We ran scalar-relativistic r²SCAN on a free pair of neutral cobalt and antimony atoms (lowest electronic state found, the interaction energy over the bare nuclei's repulsion) (remark: not checked against measurements) and found that its ratio of the interatomic potential to the unscreened nuclear Coulomb repulsion at 0.7 Å is 0.0227, its ratio of the interatomic potential to the unscreened nuclear Coulomb repulsion at 0.8 Å is 0.0159 and its ratio of the interatomic potential to the unscreened nuclear Coulomb repulsion at 0.9 Å is 0.0113.

When intermetallic LaCoAl₄ (space group Pmma, No. 51) (r2SCAN structure, axes b < c < a) is calculated with LAK + Boltzmann transport with a constant mean free path (remark: the same calculation in r2SCAN missed its lab check; a component's sign depends on the scattering that is assumed), the weak-field ordinary Hall coefficient at 295 K with the magnetic field along the a axis is -5.66 ×10⁻¹⁰ m³/C, the weak-field ordinary Hall coefficient at 295 K with the magnetic field along the b axis is 6.97 ×10⁻¹⁰ m³/C, the ordinary Hall coefficient R_0 in the low-field limit (T = 295 K, H ∥ c, negative for electrons) is -3.08 ×10⁻¹⁰ m³/C and the ordinary Hall effect (OHE) coefficient averaged over orientations at 295 K (weak field, negative for electrons) is -0.592 ×10⁻¹⁰ m³/C.

When an O atom (neighbours Zn at 1.88 Å (which has 3 O), In at 2.10 Å (5 O), In at 2.17 Å (6 O); 2.61 Å from the defect) at interstitial H (charge -1; as H on metal; nearest metals In at 1.8 Å, In at 2.0 Å, Ga at 3.2 Å, In at 3.3 Å and Zn at 3.5 Å) in amorphous 10:1:1 indium-gallium-zinc oxide is calculated with r²SCAN (remark: such values missed their lab check; a learned potential made the glass; usually not the lowest form at this charge), the ¹⁷O quadrupole coupling constant (C_Q) is 5.39 MHz and the η_Q is 0.31.

When the H-decorated bcc Mo Σ11(332)[11̄0] symmetric tilt GB (1.07 solute atoms per nm²) is calculated with r²SCAN (remark: this method missed its lab check), the energy change on moving the solute from its most stable bulk Mo site to the most stable segregation site (negative if bound) is -0.83 eV.

When HF-induced Si–O bond scission of the SiF₃-OB(OH)₃⁻ anion, a cluster model for borosilicate glass, in water (3 further explicit waters, etchant at 1 mol/L, associative path) is calculated with r²SCAN-D4/SMD//B3LYP-D4 (remark: this method missed its lab check; in ωB97M-V/SMD it lies below a neighboring minimum, so is no barrier from that side), the Gibbs free energy of the fourth transition state (H transfer) relative to the separated reactants at 25 °C is -28.6 kJ mol⁻¹.

We ran harmonic transition-state theory on rev-vdW-DF2 on the surface reaction SiCl₂N(C(CH₃)(NCH(CH₃)₂))(CH(CH₃)₂)(ads) → iPr-AMD(ads) + SiCl₂(ads) on δ-Ni₂Si(100) with Ni termination (lattice parameters b < a < c) (iPr-amd: N,N'-diisopropylacetamidinate) (remark: this method missed its lab check on barriers) and found that its log10(k_1/s⁻¹), forward step, T = 200 °C is 7.4, its log10(k_1/s⁻¹), forward step, T = 300 °C is 8.3, its log10(k_1/s⁻¹), forward step, T = 400 °C is 8.9 and its log10 of the reverse rate coefficient in s⁻¹ per surface site at 300 °C, for unit coverages of the reacting species is 6.3.

We ran HSE06 on r²SCAN geometries on a Ga atom (bonded to 5 O; 2.57 Å from the defect) at interstitial H (charge +1; as a hydroxyl; nearest metals Ga at 2.2 Å, Ga at 2.3 Å, Ga at 2.6 Å, Ga at 2.9 Å and Ga at 2.9 Å) in am-Ga₂O₃ (remark: such values missed their lab check; a learned potential made the glass; includes a lasting rearrangement of the glass) and found that its ⁷¹Ga quadrupolar coupling constant C_Q is 14.8 MHz.

We ran DD-RSH-CAM on Sn_Sr in cubic SrTiO₃ and found that its (2+/0) defect level above the top of the valence band is 2.45 eV and its (2+/0) defect level below the bottom of the conduction band is 1.82 eV.

When the gas-phase dissociative electron attachment e⁻ + ReO2(NMe2) → ReO(NMe2) + O⁻ is calculated with PBE0-D3(BJ)//ωB97X-D3(BJ) (remark: not checked against measurements), the reaction threshold energy from thermochemistry at 0 K is 5.78 eV.

We ran r²SCAN+rVV10 on the reaction Ru(chd)(CO)3 → C9H7O3Ru* + H* (by C-H scission; Ru(chd)(CO)3 = tricarbonyl(1,3-cyclohexadiene)ruthenium) at a full inhibitor layer of (dimethylamino)trimethylsilane (bound by SiMe3(NMe2) → SiC5H14N* + ½ H2; 1.9 per nm²) on pristine Ru(0001) (1.57 nm² cell) (remark: not checked against measurements; the inhibitors move aside, over an unknown barrier) and found that its final-state energy with products adsorbed, relative to reactants at infinite separation is -2.52 eV.

We ran scalar-relativistic ωB97M-V on a free pair of neutral lithium and tellurium atoms (lowest electronic state found, relative to the separate atoms) (remark: not checked against measurements) and found that its interaction potential at an internuclear distance of 0.8 Å is 85.17 eV, its interaction potential at an internuclear distance of 0.9 Å is 54.40 eV, its interaction potential at an internuclear distance of 1 Å is 35.85 eV, its interaction potential at an internuclear distance of 1.1 Å is 24.25 eV, its interaction potential at an internuclear distance of 1.2 Å is 16.59 eV and its interaction potential at an internuclear distance of 1.3 Å is 11.25 eV.

We ran PBEsol at r²SCAN's lattice on Bᵢ in zinc-blende Si₀.₅Ge₀.₅ (space group F4̄3m, No. 216) (an ordered alloy, charge +1, C3v symmetry, local vibrational mode: the highest of 3 found about its light atoms) (remark: the structure may be metastable in r2SCAN; further local modes may be missing) and found that its vibrational wavenumber in the harmonic approximation using a cell with 64 sites and a single k point is 656 cm⁻¹.

When a single W adatom on the Cu_0.75In_0.25 top layer of Cu(111) is calculated with transition-state theory on RPBE with r²SCAN+rVV10's prefactor (remark: not checked against measurements; the adatom is metastable, as it's lower once it enters or rearranges the surface; functionals disagree on its spin; the added element's arrangement is assumed), the surface-diffusion hop rate per path, lowest-barrier direction, 25 °C is 160 s⁻¹, the surface-diffusion hop rate per path, lowest-barrier direction, 100 °C is 17000 s⁻¹, the surface-diffusion hop rate per path, lowest-barrier direction, 250 °C is 3.4e+06 s⁻¹ and the surface-diffusion hop rate per path, lowest-barrier direction, 400 °C is 6.5e+07 s⁻¹.

When Re_Ag in fcc Ag is calculated with GGA-PBEsol (remark: this method missed its lab check), the trace of the relaxation volume tensor is -2.5 Å^3, the slope of the defect formation energy versus biaxial strain in the (111) plane (tensile positive) is 21 meV/% and the slope of defect formation energy vs. axial tensile strain, uniaxial stress in the [100] direction is 3 meV/%.

We ran r²SCAN-D4//ωB97X-D3(BJ) on gaseous ScCl2(NEtMe) (name: dichloro(ethylmethylamido)scandium) (remark: not checked against measurements) and found that its vertical ionisation energy (VIE) is 8.56 eV, its adiabatic IE with rearrangement upon ionization is 7.73 eV, its EA_v is 0.91 eV, its adiabatic electron affinity is 1.16 eV and its anion vertical detachment energy is 1.33 eV.

When an S atom (bonded to H and C, and to Ni of the surface) of intact adsorbed BuSH on bare NiAl(110) (coverage 1.08 per nm²) is calculated with r²SCAN+rVV10, the d_S-H is 1.35 Å, the d_S-C is 1.84 Å, the S(adsorbate)-Ni(surface) bond distance is 2.24 Å and the vertical offset Δz from the highest non-H atom of the pre-adsorption surface is 2.3 Å.

We ran optB88-vdW//rev-vdW-DF2 on the reaction CCCCC* → CCC* + C2* on Si-terminated NiSi2(111) (remark: not checked against measurements) and found that its energy of reaction with all species adsorbed separately is 0.52 eV.

We ran DD-RSH-CAM on W_As in As₂Se₃ (space group C2/m, No. 12) (on the 4i site with 6 Se neighbours at a mean 2.68 Å) (remark: a charge may not be stable; a further charge may be stable; this method missed its lab check) and found that its most positive stable charge is 3 e and its minimum stable charge state is -4 e.

We ran CCSD(T)//ωB97X-D3(BJ) on gaseous imidazole and found that its vertical ionisation energy (VIE) is 9.09 eV and its adiabatic IE is 8.78 eV.

We ran transition-state theory with Eckart tunneling on ωB97M-V//ωB97X-D3(BJ) on the insertion channel of the gas-phase SiCl₂ + SnCl₄ reaction leading to Sn(SiCl₃)Cl₃ (remark: this method missed its lab check on rates; overstated, as the saddle lies below the reactants; may be far slower at low pressure) and found that its high-pressure-limit log₁₀(reaction efficiency per collision) at 100 °C is -5.6, its high-pressure-limit log₁₀(reaction efficiency per collision) at 200 °C is -5.5, its high-pressure-limit log₁₀(reaction efficiency per collision) at 300 °C is -5.5 and its high-pressure-limit log₁₀(reaction efficiency per collision) at 400 °C is -5.5.

When an interstitial Li in organosilicate glass (SiCOH) where methyl groups number one-third of the Si atoms (charge +1, Fermi level at mid-gap, mean over cells' lowest sites) is calculated with r²SCAN (remark: not checked against measurements; the glass is a bond-switching model), the dissolution energy relative to bulk Li is -1.47 eV and the solution energy relative to a free Li atom is -3.04 eV.

We ran HSE06 on r²SCAN geometries on an O atom (bonded to 1 In and 3 Zn at 1.88 to 2.38 Å) in amorphous 1:1:2 indium-gallium-zinc oxide (defect-free, quenched sample 6) (remark: such values missed their lab check; a learned potential made the glass) and found that its ¹⁷O quadrupole coupling constant (C_Q) is 1.17 MHz.

We ran r²SCAN on Cᵢ diffusion in wurtzite ZnO (path: the lowest for long-range travel within one plane, charge +2) (remark: a rival form or path lies close; not checked against measurements) and found that its minimum eigenvalue of ΔP_ij = P_ij(saddle) − ⟨P_ij(ground state)⟩, averaged over orientations, P being the elastic dipole tensor (positive for expansion) is -7.4 eV, its ΔP_2 (ΔP_1 ≤ ΔP_2 ≤ ΔP_3), principal values of the saddle-point elastic dipole minus the orientation-averaged ground-state dipole, positive = expansive is -0.8 eV and its largest principal value of the saddle-point elastic dipole tensor relative to the orientationally averaged ground-state dipole tensor (positive for lattice expansion) is 1.3 eV.

We ran HSE06 ΔSCF on r²SCAN geometries on an In atom (neighbours O at 2.09, 2.10, 2.12, 2.13 and 2.13 Å; nearest metal Ga at 3.19 Å) in low-density non-crystalline InGaZnO₄ (mass density 4.75 g/cm³) (defect-free, quenched sample 3) (remark: not checked against measurements; a learned potential made the glass) and found that its In 3d core-level binding energy shift relative to the In average in the defect-free film is -0.38 eV.

When a Hf atom (bonded to 1 N at 1.99 Å and 5 O at 2.04 to 2.36 Å; bonded to the added N; 3.0 Å into the monoclinic HfO2(010) from the electrode's outer plane) at interstitial N (1.7 Å into the monoclinic HfO2(010) from the electrode's outer plane) in a stack of TiN(001)/m-HfO₂(010)/TiN(001) stack with 3.7 extra O atoms per nm² is calculated with LAK ΔSCF on r²SCAN geometries (remark: atoms' shifts narrowly missed their lab check; one small model of the interface; includes a wider rearrangement of the stack; the oxide's binding energies are probably too high), the E_B^F(Hf 4f, solid) − E_B^V(Hf 4f, HfF₄ gas) is -9.06 eV.

We ran HSE06 on r²SCAN+rVV10 geometries on Si_Hf at the 180° domain wall on (010) in polar orthorhombic HfO₂ (space group Pca2_1) (with the tetragonal pattern reversed and the polar layers in register, which is locally Pbca, charge 0, defect at (0, 0, 0) of the non-polar parent's cell, one defect per 106 Å² of wall, wall moving with oxygen crossing the cation plane) (remark: not checked against measurements) and found that its ΔE‡ of the domain-wall step through the defect, easier direction is 1.075 eV, its E_a for the wall step through the defect, harder direction is 1.517 eV, its overall migration barrier of the domain wall past the defect in the easier direction is 2.020 eV, its overall energy barrier for the domain wall to pass the defect, harder direction is 2.029 eV and its intrinsic domain-wall motion barrier (no defect) for the same wall area is 1.720 eV.

When the reaction O-H* + Mo(PhEt)2 → O-Mo(PhEt)(PhEt·H)* (Mo(PhEt)2 = bis(ethylbenzene)molybdenum) at a full inhibitor layer of (dimethylamino)trimethylsilane (bound by SiMe3(NMe2) + H* → SiC3H9* + C2H7N; 2.7 per nm²) on amorphous Al₂O₃ with 7.2 OH/nm² (1.11 nm² cell, gas at 10 Pa) is calculated with transition-state theory on rev-vdW-DF2//r²SCAN+rVV10 (remark: not checked against measurements; a spectator ligand has slipped on or left its metal; crowded by its periodic images; one patch of a glass that a learned potential made; the product can fall back, so it assumes a further step that takes 1 s; the slab has a lower form; with estimated vibrations), the log10 of the net rate per site in s⁻¹ at 150 °C, ignoring competing reactions is -47.8, the log10 of the net rate per site in s⁻¹ at 250 °C, ignoring competing reactions is -41.8 and the log10 of the net rate per site in s⁻¹ at 350 °C, ignoring competing reactions is -37.7.

When P2(ads) on IrSi(011) (b < a < c setting) with outermost Si layer is calculated with rev-vdW-DF2, the shortest interfacial P–Ir bond, adsorbate P to surface Ir is 2.35 Å, the shortest interfacial P–Si bond, adsorbate P to surface Si is 2.77 Å and the P-P bond length of the adsorbed species is 2.31 Å.

When Fe_Hf in baddeleyite-type HfO₂ (charge 0, spin 2, about C1 symmetry, nucleus: Hf with 7 O at 2.04 to 2.23 Å, 3.13 Å from the atom with the most spin) is calculated with r²SCAN on HSE06 geometries (remark: hardly checked against measurements for such a metal; the ground state is unsure; the isotropic part lacks core polarization), the ¹⁷⁷Hf Fermi contact hyperfine interaction is 4.77 MHz and the b(¹⁷⁷Hf) in A∥ = a + 2b is 0.51 MHz.

We ran ωB97M-V/SMD//B3LYP-D4 with 12 explicit outer waters plus a DLPNO-CCSD(T) correction found without them on [Rh(H₂O)₆]³⁺(aq) + Cl⁻(aq) ⇌ [RhCl(H₂O)₅]²⁺(aq) + H₂O (remark: the same calculation in ωB97M-V/SMD missed its lab check; the method's mean absolute error on like measurements is 2.3 log units) and found that its decadic logarithm of the complexation constant at 25 °C is 6.0.

When the gas-phase dissociative ionization e⁻ + TaCl4(O2CH) → TaCl3(O2CH) + Cl⁺ + 2 e⁻ is calculated with B2GP-PLYP-D3(BJ)//ωB97X-D3(BJ) (remark: not checked against measurements), the reaction threshold energy from thermochemistry at 0 K is 16.85 eV.

We ran scalar-relativistic r²SCAN on a free pair of neutral argon and copper atoms (lowest electronic state found, the interaction energy over the bare nuclei's repulsion) (remark: not checked against measurements) and found that its ratio of the interatomic potential to the unscreened nuclear Coulomb repulsion at 0.2 Å is 0.261, its ratio of the interatomic potential to the unscreened nuclear Coulomb repulsion at 0.25 Å is 0.203, its ratio of the interatomic potential to the unscreened nuclear Coulomb repulsion at 0.3 Å is 0.157, its ratio of the interatomic potential to the unscreened nuclear Coulomb repulsion at 0.35 Å is 0.123, its ratio of the interatomic potential to the unscreened nuclear Coulomb repulsion at 0.4 Å is 0.0984 and its ratio of the interatomic potential to the unscreened nuclear Coulomb repulsion at 0.45 Å is 0.0807.